Computed values

| crystal | space group | theory | mean atoms-in-molecules (AIM) charge on Cs [e] | mean atoms-in-molecules (AIM) charge on K [e] | mean atoms-in-molecules (AIM) charge on Rh [e] | mean atoms-in-molecules (AIM) charge on H [e] |
|---|---|---|---|---|---|---|
| Cs2KRhH6 | Fm-3m | r²SCAN | 0.77 | 0.82 | 0.22 | -0.43 |